Computed values

MoS₈TaW₂ in P3m1, neutral vacancy on the W sublattice (site 2 of 2), 36 atoms per supercell | PBE+D3(BJ) | D(E) averaged from about 0.4 eV below to about 0.4 eV above EF: 0.223 states/eV per atom
ordered Mo₃Ga₀.₅Al₀.₅ in Pm-3, neutral vacancy on the Ga sublattice, 32 atoms per supercell | PBEsol | D(E) averaged from about 0.4 eV below to about 0.4 eV above EF: 0.471 states/eV per atom
TaSiC2 in P63mc, Bi substituting for Si, 1 in 8 | RPBE | D(E) averaged from about 0.4 eV below to about 0.4 eV above EF: 0.330 states/eV per atom
Ag4In7Bi in Amm2 | PBEsol (remark: doubtful) | D(E) averaged from about 0.4 eV below to about 0.4 eV above EF: 0.377 states/eV per atom
MgCu2 in Fd-3m, neutral Mg-on-Cu antisite, 24-atom cell | r2SCAN | D(E) averaged from about 0.4 eV below to about 0.4 eV above EF: 0.368 states/eV per atom
PtRhNiAl3 in P4mm | LDA (remark: doubtful: the average over energy may be far from the value at the Fermi level itself, and can even change the other way) | D(E) averaged from about 0.4 eV below to about 0.4 eV above EF: 0.412 states/eV per atom
rock-salt CTi, Ti-site Bi, 1/16 substitution | PBEsol | D(E) averaged from about 0.4 eV below to about 0.4 eV above EF: 0.226 states/eV per atom
CoNi₃Si₄ in R3 | PBEsol | D(E) averaged from about 0.4 eV below to about 0.4 eV above EF: 0.318 states/eV per atom
filled skutterudite Fe₄LaP₁₂, P-site Se, 1/24 substitution | LDA (remark: doubtful) | D(E) averaged from about 0.4 eV below to about 0.4 eV above EF: 0.171 states/eV per atom
AlGa₂PSb₂ in P3m1, neutral vacancy on the Al sublattice, 24 atoms per supercell | PBEsol | D(E) averaged from about 0.4 eV below to about 0.4 eV above EF: 0.281 states/eV per atom
NbS₄W in P-6m2 | LDA | D(E) averaged from about 0.4 eV below to about 0.4 eV above EF: 0.363 states/eV per atom
Co₈Cu₂TaTi in R3m, Co-site Au (site 4 of 4), 12.5% Au doping | PBEsol | D(E) averaged from about 0.4 eV below to about 0.4 eV above EF: 1.134 states/eV per atom | spin polarisation of the electronic states near the Fermi level: -36.93 % | total spin moment ms of the cell: 4.544 μB | largest atomic spin magnetic moment: 1.102 μB